First-principles data

r2SCAN+rVV10 predicts that the band of the rock of CH3 bonded to Si (the highest in wavenumber of 3 such; 2 modes per cell) at the reacting site after the step O-H* + SiMe3(OMe) → O-SiMe2(OMe)* + CH4 on amorphous SiO2 with a surface OH density of 4.1 nm⁻² (lateral cell size 1.5 nm²) (remark: not checked against measurements; one small patch, and a learned potential made the glass; the product may have lower forms) has an infrared intensity I⊥ (per cell, field perpendicular to the surface plane) of 51 km/mol.